compound, symmetry, case, method, average DOS within approximately ±0.2 eV of the Fermi level [states/eV per atom]
Rh2Cu5, "C2/c, #15", "(100) surface plane, 11.4 Å thick film", mBEEF, 0.972
TiRh3, -, "(111) film, about 13 Å thick, with Zn for the outermost Rh", PBEsol, 0.661
Sr4YTe5, "I4/m, #87", -, MS0, 0.296
TiSnSSe3, "Cm, #8", "two-dimensional structure, 2-layer slab", HSE06+D3(BJ), 0.106